First-principles data

When a surface O atom (bonded to Si, and to Zr of the adsorbate; 0.3 Å below the adsorbate-free surface's top heavy atom) beside the adsorbed product of the step O-Zr(C5H5)(NMe2)2* + H → O-Zr(C5H5)(NMe2)* + HNMe2 (earlier: ZrCp(NMe2)3 binds at O-H and loses NMe2 as HNMe2) on α-cristobalite SiO2(101) with 4.9 single silanols per nm² (coverage 0.61 per nm²) is calculated with HSE06 ΔSCF on r²SCAN+rVV10 geometries (remark: its lab check passed, but had no case like this; the product may have lower forms), the E_B(O 1s) (adsorbate-free surface E_vac = 0, calibrated to one experimental line) is 536.23 eV and the XPS chemical shift of O 1s from the substrate component is -1.72 eV.
When an O atom (of a hydroxyl; neighbours Ga at 2.02 Å (which has 5 O), In at 2.18 Å (5 O); H at 1.002 Å; 1.0 Å from the defect) at interstitial H (charge -1; as a hydroxyl; nearest metals Ga at 2.5 Å, In at 2.6 Å, In at 2.9 Å, Ga at 2.9 Å and In at 3.0 Å) in InGaZnO4 (amorphous, low density, 5.24 g/cm³) is calculated with r²SCAN ΔSCF (remark: a learned potential made the glass; metals trap two of the electrons, and in HSE06 such forms are almost never as stable as charge +1; includes a lasting rearrangement of the glass; without the cell's charged background, about 0.2 eV higher per unit of positive charge), the O 1s core-level binding energy shift relative to the O average in the defect-free film is 0.69 eV.